Calculated properties

According to r2SCAN with HSE06 band edges, Ca vacancy in SrCa3Ge2 (space group Pmc21) (site 2b at 0.5 0.18 0.67) (remark: further charges may be stable) has a transition level ε(+2/-1) measured from the VBM of 0.04 eV, a transition level ε(+2/-1) measured down from the CBM of 0.78 eV, a transition level ε(-1/-2) measured from the VBM of 0.04 eV and a transition level ε(-1/-2) measured down from the CBM of 0.78 eV.
At the r²SCAN level, the IrPtNiO6(10-12) surface (space group P-31c) (terminated by 2 O over 2 O and PtIr) shows a site-projected magnetic moment of the outermost Ir atoms of 0.25 Bohr magnetons and a site-projected magnetic moment of the outermost Ni atoms of 1.52 Bohr magnetons.
At the r²SCAN level, the (110) surface of La3GaO6 (space group Cmc21) (ending in O over La, O and Ga) shows an occupied surface-state energy relative to the VBM of 0.14 eV, a bulk CBM minus lowest unoccupied surface-state energy of 0.62 eV and a mean in-plane tensile surface stress of 0.1 N/m.
According to HSE, the Sc2MnTeO8(021) surface (space group Cmmm) (terminated by half a plane of TeO2 over O, from the bulk band edges) has an ionization potential (IP) of 6.9 eV.
According to HSE, the (102) surface of HgBeTe2 (space group I-42d) (ending in Te over Hg2Be2Te2, from the bulk band edges) has a conduction band minimum below the vacuum level of 3.6 eV.
According to r2SCAN+U, the (001) surface plane of Fe2TeO6 (iron tellurate) (space group P42/mnm) (terminated by FeO2 over TeO2) has a γ_surf of 1.5 J/m^2.
At the r2SCAN+rVV10 level, PaBr3 (space group P-1) shows an area-normalized exfoliation energy of 11.9 meV/Å^2, an E_exf per atom of 61 meV per atom, an exfoliation energy from a more stable stacking of 12.2 meV/Å^2 and a single-layer ionisation potential of 4.48 eV.
According to r2SCAN with HSE06 band edges, an O vacancy (V_O) in MgLa2GeO6 (space group R-3) (at the allowed chemical potentials that minimize its formation energy) has a defect formation enthalpy with the Fermi energy at midgap of 1.58 eV.
At the HSE level, the (010) surface plane of SnO (tin monoxide) (space group Pca21) (terminated by Sn over O, from the bulk band edges) shows a conduction band minimum below the vacuum level of 2.9 eV. Measurements on SnO (P4/nmm) find an electron affinity of 3.8 eV (printed film about 4 nm thick, UPS).
According to HSE, H at an interstitial site (H_i) in Bi4P6Se18 (space group P-1) has a transition level ε(+1/-1) measured from the VBM of 1.48 eV and a transition level ε(+1/-1) measured down from the CBM of 0.57 eV.
At the r²SCAN level, the Ni12Y2As7(10-10) surface (space group P-6) (terminated by NiAs over Ni and, on the other side, terminated by Ni over As) shows a surface energy γ̄ (mean of top and bottom surfaces) of 1.06 J/m^2 and a mean tensile surface stress τ (in-plane average) of 0.6 N/m.
At the HSE level, Ag at an interstitial site (Ag_i) in B-tantalum pentoxide (remark: further charges may be stable) shows a ZPL position for electron capture by a center of charge +2 of 3.50 eV, a relaxation energy E_rel (electron capture, initial charge +2) of 1.33 eV, a free-to-bound emission peak (radiative electron capture, initial q = +2) of 2.16 eV and a spectral width of the emission at room temperature (e⁻ capture, initial q = +2) of 0.72 eV.
According to r²SCAN, the GaCr3C(110) surface (space group Pm-3m) (terminated by CrGaC over 2 Cr and, on the other side, terminated by 2 Cr over CrGaC) has a surface energy γ̄ (mean of top and bottom surfaces) of 2.22 J/m^2 and a mean tensile surface stress τ (in-plane average) of 0.1 N/m.
According to r2SCAN with HSE06 band edges, a substitutional F impurity at the O site (F_O) in Hf3Ba2O8 (space group C2/m) (Wyckoff 8j, x = 0.09, y = 0.22, z = 0.89) (remark: further charges may be stable) has an E_ZPL (hole capture, initial charge 0) of 4.93 eV, a reorganisation energy λ for hole capture by a centre of charge 0 of 1.25 eV, a mean phonon energy ħω for hole capture at q = 0 of 57 meV, a S (Huang–Rhys, lower bound) for h⁺ capture at q = 0 of 22.1, a classical barrier for nonradiative hole capture in charge state 0 of 2.70 eV and a free-to-bound emission peak (radiative hole capture, initial q = 0) of 3.68 eV.
According to r2SCAN with HSE06 band edges, a Zn-on-Hg antisite (Zn_Hg) in ZnHgS2 (space group P-4m2) (at the allowed chemical potentials that minimize its formation energy) has a defect formation enthalpy with the Fermi energy at midgap of -0.05 eV.
According to r²SCAN, the (103) surface of MgMn2Se3 (space group Immm) (ending in MgMn2Se3 over MgMn2Se3) has an outward relaxation of surface Se atoms relative to the slab center of 0.09 Å, an outward relaxation of surface Mn atoms relative to the slab center of -0.17 Å and an outward relaxation of surface Mg atoms relative to the slab center of -0.14 Å.